| crystal | space group | theory | remark | density of states within about 0.2 eV of the Fermi level [states/eV per atom] |
|---|---|---|---|---|
| calcium platinum gallium oxide (Ca2PtGaO6) | R-3, rhombohedral | r2SCAN | - | 0.517 |
| MgCdZn2 | Cmmm | r2SCAN+D4 | - | 0.322 |
| molybdenum tantalum aluminum carbide (MoTaAlC) | P-6m2, hexagonal | LAK | - | 0.385 |
| lead germanide (PbGe4) | R3m, rhombohedral | r2SCAN | - | 0.089 |
| Mg3Cu4Al | P4/mmm | PBEsol | - | 0.271 |
| SrCaPt2Ga | Imm2 | HISS+SOC | - | 0.266 |
| strontium lutetium oxide (SrLuO4) | Cm, monoclinic | LDA+U | doubtful: a missing or small moment may come from starting with too little spin, or none | 0.999 |
| Sn4ZnTe5 | I4 | HISS | - | 0.065 |